Calculations on ScInN2 (space group P4/nmm) with LDA yield a harmonic mean of the directional hole effective masses of 0.495 m_e.

With PBEsol, we obtain for Rb2AsCl5 (space group I4mm) (remark: doubtful) a harmonic mean of the directional hole effective masses of 2.200 m_e.

Calculations on MgGaAlS3Te (space group P1) with PBEsol+D3 yield a harmonic mean of the directional hole effective masses of 1.158 m_e.

Calculations on SnSiO4 (space group P2221) with MS1 yield a harmonic mean of the directional hole effective masses of 2.660 m_e.

With AK13, we obtain for AlB2PAs2 (space group Imm2) a harmonic mean of the directional hole effective masses of 0.293 m_e.

With PBEsol+U+D3(BJ)-ATM, we obtain for VNO5 (space group P4/nmm) a harmonic mean of the directional hole effective masses of 2.009 m_e, a Hill shear modulus of 45.17 GPa, an isotropic Young's modulus in the Voigt–Reuss–Hill (VRH) scheme of 114.8 GPa, an elastic stiffness coefficient c11 of 308.4 GPa and an elastic stiffness coefficient c12 of 141.3 GPa.

Calculations on MgGeS3 (space group R-3) with TASK yield a harmonic mean of the directional hole effective masses of 0.713 m_e.

Calculations on CsYIn2I2Br4 (space group P1) with LDA yield a harmonic mean of the directional hole effective masses of 0.507 m_e.